Simulation summary

CdZnHg2STe3 in Amm2 (-2.4% biaxial strain in the (001) plane) was studied in PET-OMat-S (machine-learned potential), where its lowest zone-centre optic mode frequency (negative when imaginary) equals 17.81 cm⁻¹. Ta3Mn3Ir3Al2Tl in Imm2 (-1.5% biaxial strain in the (001) plane) was studied in optB88-vdW (remark: doubtful: the gap is so narrow that the bands may be crossed or inverted), where its calculated E<sub>gap</sub> equals 0.1 eV. TaTl<sub>2</sub>KO<sub>4</sub> in Cm (-1.5% equibiaxial strain in (001), other strain components zero) was studied in HSE06, where its calculated minimum direct band gap equals 4.019 eV. ScGe<sub>2</sub>SbS<sub>5</sub> in Cm was studied in HSE06, where its maximum phonon frequency at Γ (simulation cell) equals 323.5 cm⁻¹. Within r2SCAN+D4, LuRb<sub>3</sub>Cl<sub>6</sub> in R-3 (remark: doubtful: it includes the strain energy of another functional's geometry) is found to have a formation enthalpy of -2.5 eV per atom. PdSrSb in Cmcm was studied in optB88-vdW (remark: doubtful), where its electronic DOS in a window of about ±0.4 eV centered on the Fermi energy equals 0.735 states/eV per atom. Within PBEsol, PtRh<sub>2</sub>LuB in P4/mmm is found to have a formation enthalpy of -0.9 eV per atom. NiLuAs in P6<sub>3</sub>/mmc was studied in SevenNet-0 (machine-learned potential) (remark: without LO-TO splitting), where its highest phonon wavenumber at q = 0 (without LO–TO splitting) equals 271 cm⁻¹.